Computed values

Calculations on a HgCd3SeTe3(010) slab (space group Cm, No. 8) (4.5 Å thick) with HISS yield an E_vac − E_VBM of 6.1 eV.
With r2SCAN+D3(BJ)-ATM, we obtain for an Al2GaAs2Sb(010) slab (space group Imm2, No. 44) (6.2 Å thick) an E_vac − E_VBM of 4.9 eV.
Calculations on a two-dimensional (2D) nanosheet of InSiS3 (space group P-31m, No. 162) (3 layers thick) with HSE12s yield an E_vac − E_VBM of 6.9 eV.
With HISS, we obtain for a magnesium orthogermanate(001) slab (space group Fddd, No. 70) (13.5 Å thick) an E_vac − E_VBM of 8.5 eV.
With r2SCAN+D3(BJ), we obtain for a two-dimensional (2D) nanosheet of mercury selenide (space group Pnma, No. 62) (3 layers thick) an E_vac − E_VBM of 5.3 eV. Measurements on HgSe (F-43m) find an ionisation energy of 5.8 eV (photoelectric threshold).
Calculations on an ordered Mg2Si0.25Sn0.75(111) slab (space group Pm-3m, No. 221) (11.5 Å thick) with r2SCAN yield an E_vac − E_VBM of 3.4 eV.
Calculations on the (100) surface of cesium aluminum telluride (CsAlTe2) (space group C2/c, No. 15) (11.1 Å thick) with LDA yield an E_vac − E_VBM of 4.7 eV.
With r2SCAN+rVV10, we obtain for the (100) surface of lanthanum iron aluminum oxide (La2FeAlO6) (space group I4/m, No. 87) (5.4 Å thick) (remark: not the ground state) an E_vac − E_VBM of 4.8 eV.
Calculations on a film, in (100) orientation, of barium zinc titanium selenide (BaZnTiSe4) (~12 Å thick, indexed on the ordered crystal's axes, outermost Se replaced by Te) with PBEsol yield an E_vac − E_VBM of 5.7 eV.
Calculations on a two-dimensional (2D) nanosheet of hafnium zirconium vanadium sulfide (HfZrVS6) (space group Cm, No. 8) (1L nanosheet) with r2SCAN+D3(BJ) yield an E_vac − E_VBM of 6.4 eV.
With r2SCAN+D3(BJ)-ATM, we obtain for a two-dimensional (2D) nanosheet of GaIn5Se3S3 (space group Cm, No. 8) (1L nanosheet) an E_vac − E_VBM of 6.3 eV.
Calculations on the (100) surface of silver arsenide (AgAs2) (space group P21/c, No. 14) (11.7 Å thick) with LDA yield an E_vac − E_VBM of 4.5 eV.
With HISS, we obtain for the (010) surface of indium vanadium oxide (In2VO5) (space group Cmcm, No. 63) (10.7 Å thick) an E_vac − E_VBM of 5.6 eV.
With LDA, we obtain for the (100) surface of InTaO4 (space group Cmmm) (16.9 Å film) an E_vac − E_VBM of 7.1 eV.
Calculations on the (11-20) surface of cesium hexafluoroiodate(V) (space group R-3, No. 148) (12.2 Å thick) with HSE06 yield an E_vac − E_VBM of 8.2 eV.
With r2SCAN, we obtain for the (010) surface of cesium lithium copper bromide (CsLiCu2Br4) (space group I222, No. 23) (12.5 Å thick) an E_vac − E_VBM of 5.4 eV.